Computed values

We ran RPBE on IrIn31Sb32 (Cm) (remark: +2.49 eV and +2.95 eV on other faces) and found that its RPBE-calculated carbon adsorption energy ΔE_C* is 2.31 eV.

We ran RPBE on the (1 1 0) facet of iron monoaluminide (FeAl) (P4/mmm) and found that its RPBE-calculated carbon adsorption energy ΔE_C* is 2.04 eV, its RPBE-calculated oxygen adsorption energy ΔE_O* is -0.64 eV and its ΔE_C* − ΔE_O* (RPBE) is 2.69 eV.

We ran RPBE on the (10-10) facet of magnesium iron nickel phosphide (Mg2Fe3Ni9P7) (P-6) and found that its RPBE-calculated carbon adsorption energy ΔE_C* is 2.41 eV, its RPBE-calculated oxygen adsorption energy ΔE_O* is -0.77 eV and its ΔE_C* − ΔE_O* (RPBE) is 3.18 eV.

When the (0 0 1) facet of CoGeTe (Pbca) is calculated with RPBE, the RPBE-calculated carbon adsorption energy ΔE_C* is 3.42 eV, the CH3 adsorption energy using the revised PBE functional of Hammer, Hansen and Nørskov is 1.29 eV and the ΔE(*C) − ΔE(*CH3) (GGA-RPBE) is 2.13 eV.

We ran RPBE on the (0 0 1) facet of intermetallic Pd13Be11Ga2 (P4/mmm) and found that its RPBE-calculated carbon adsorption energy ΔE_C* is 4.01 eV, its CH3 adsorption energy using the revised PBE functional of Hammer, Hansen and Nørskov is 0.26 eV and its ΔE(*C) − ΔE(*CH3) (GGA-RPBE) is 3.75 eV.

We ran RPBE on ordered W0.5Mo0.5NiP2 (Pmmn) (slab: large) and found that its RPBE-calculated carbon adsorption energy ΔE_C* is 2.06 eV.

When the (0 0 1) facet of Rh4Rb2SiAs3 (Amm2) (slab: large) is calculated with RPBE, the RPBE-calculated carbon adsorption energy ΔE_C* is 3.82 eV, the CH3 adsorption energy using the revised PBE functional of Hammer, Hansen and Nørskov is 0.77 eV and the ΔE(*C) − ΔE(*CH3) (GGA-RPBE) is 3.05 eV.